We ran r²SCAN+rVV10 on NpI2Cl3 [Imm2] and found that its mean Np Bader volume is 18.6 Å³, its mean I Bader volume is 51.1 Å³ and its mean Cl Bader volume is 34.2 Å³.
We ran DFT-r2SCAN on Zn3Au2Sr3 [Cmcm] and found that its mean Sr Bader volume is 21.2 Å³, its mean Au Bader volume is 34.6 Å³ and its mean Zn Bader volume is 27.0 Å³.
When Sc2AcRb3Te6 [C2/m] is calculated with r²SCAN+rVV10, the mean Rb Bader volume is 30.0 Å³, the mean Sc Bader volume is 12.4 Å³, the mean Ac Bader volume is 27.1 Å³ and the mean Te Bader volume is 49.9 Å³.
We ran r²SCAN+rVV10 on C6H8N10O10 [P-1] and found that its mean C Bader volume is 6.7 Å³, its mean H Bader volume is 2.5 Å³, its mean O Bader volume is 15.0 Å³ and its mean N Bader volume is 11.6 Å³.
We ran DFT-r2SCAN on SnB5O7F3 [Cmc21] and found that its mean Sn Bader volume is 19.1 Å³, its mean B Bader volume is 1.3 Å³, its mean O Bader volume is 14.7 Å³ and its mean F Bader volume is 15.3 Å³.
We ran r²SCAN+rVV10 on CrPtTe4 [P2/m] and found that its mean Pt Bader volume is 20.8 Å³, its mean Cr Bader volume is 12.2 Å³ and its mean Te Bader volume is 30.2 Å³.
When Zr6BeCs8Br20 [Fm-3m] is calculated with r²SCAN+rVV10, the mean Cs Bader volume is 40.3 Å³, the mean Be Bader volume is 14.9 Å³, the mean Zr Bader volume is 15.6 Å³ and the mean Br Bader volume is 40.5 Å³.
We ran DFT-r2SCAN on Sn5Ni3La2 [Ibam] and found that its mean La Bader volume is 23.0 Å³, its mean Ni Bader volume is 16.8 Å³ and its mean Sn Bader volume is 24.1 Å³.
We ran r²SCAN+rVV10 on In2PbTe2Se2 [Cccm] and found that its mean Pb Bader volume is 27.0 Å³, its mean In Bader volume is 20.8 Å³, its mean Te Bader volume is 40.4 Å³ and its mean Se Bader volume is 33.8 Å³.
We ran DFT-r2SCAN on Mg14AgIn [P4/mmm] and found that its mean Mg Bader volume is 17.2 Å³, its mean Ag Bader volume is 53.7 Å³ and its mean In Bader volume is 55.2 Å³.
We ran DFT-r2SCAN on AlPd2Ba [P63/mmc] and found that its mean Ba Bader volume is 28.8 Å³, its mean Pd Bader volume is 27.0 Å³ and its mean Al Bader volume is 12.6 Å³.
We ran DFT-r2SCAN on AlCu4La2Ge3 [P-4m2] and found that its mean La Bader volume is 21.4 Å³, its mean Cu Bader volume is 16.4 Å³, its mean Al Bader volume is 11.7 Å³ and its mean Ge Bader volume is 20.2 Å³.
We ran DFT-r2SCAN on GaLaPoO6 [P-31c] and found that its mean La Bader volume is 19.4 Å³, its mean Ga Bader volume is 7.0 Å³, its mean Po Bader volume is 11.7 Å³ and its mean O Bader volume is 14.8 Å³.
We ran DFT-r2SCAN on KSbIF3 [P-1] and found that its mean K Bader volume is 20.8 Å³, its mean Sb Bader volume is 19.2 Å³, its mean I Bader volume is 48.8 Å³ and its mean F Bader volume is 15.9 Å³.
When Hf2ON2 [C2/c] is calculated with DFT-r2SCAN, the mean Hf Bader volume is 10.7 Å³, the mean O Bader volume is 12.9 Å³ and the mean N Bader volume is 14.2 Å³.
When Sr2MgO6H6 [P21/c] is calculated with DFT-r2SCAN, the mean Sr Bader volume is 16.3 Å³, the mean Mg Bader volume is 4.7 Å³, the mean O Bader volume is 15.4 Å³ and the mean H Bader volume is 2.2 Å³.